Calculated properties

We ran optB88-vdW//rev-vdW-DF2 on Co(PF3)4 adsorbed on Si-terminated CoSi2(111) (remark: the same calculation in rev-vdW-DF2 missed its lab check; the surface itself rearranges) and found that its formation energy (against Co(s), HF(g), PH3(g) and H2(g)) is -8.43 eV. When CHOH adsorbed on the Ru (0001) facet is calculated with RPBE//rev-vdW-DF2 (remark: the same calculation in rev-vdW-DF2 missed its lab check; some starts fell apart, so it may be short-lived), the formation energy (against CH4(g), H2O(g) and H2(g)) is 1.98 eV.